DFT results

We ran PBEsol on Ag₅As [R32, No. 155] ((0001) in-plane biaxial strain of +1.6%) and found that its strain perpendicular to the (0001) plane is -1.643 %. We ran PBE on Mg₂PCl [R3m, No. 160] ((0001) in-plane biaxial strain of -1.2%) and found that its strain perpendicular to the (0001) plane is 1.333 %. We ran PBE+D3(BJ) on ordered W₀.₅Mo₀.₅O₂ [P-6m2, No. 187] ((0001) in-plane biaxial strain of +2%) and found that its strain perpendicular to the (0001) plane is -0.657 %. We ran PBEsol on MgCo₆Si₄Ge₂ [P3m1, No. 156] ((0001) in-plane biaxial strain of -1%) and found that its strain perpendicular to the (0001) plane is 0.426 %. When GaAlN2 [P3m1] (-2% biaxial strain in the (0001) plane) is calculated with PBE, the strain perpendicular to the (0001) plane is 0.967 %. We ran PBE+D3(BJ) on Zn₂NCl [P3m1, No. 156] ((0001) in-plane biaxial strain of +1%) and found that its strain perpendicular to the (0001) plane is -0.507 %. When MgScGaO₄ [R3m, No. 160] ((0001) in-plane biaxial strain of +1.5%) is calculated with r2SCAN, the strain perpendicular to the (0001) plane is -1.389 %. We ran PBEsol on CdGeO3 [R-3c] (+1% biaxial strain in the (0001) plane) and found that its strain perpendicular to the (0001) plane is -0.677 %. When MoCo₉ [P-6m2, No. 187] ((0001) in-plane biaxial strain of +0.8%) is calculated with PBEsol, the strain perpendicular to the (0001) plane is -0.510 %. We ran PBE+D3(BJ) on MoVS4 [P-6m2] (-2.4% biaxial strain in the (0001) plane) and found that its strain perpendicular to the (0001) plane is 0.857 %. We ran PBE on AlGaF6 [R-3] (+0.75% biaxial strain in the (0001) plane) and found that its strain perpendicular to the (0001) plane is -0.317 %. We ran PBE on Ga5P3As2 [R3m] (-1.2% biaxial strain in the (0001) plane) and found that its strain perpendicular to the (0001) plane is 0.506 %.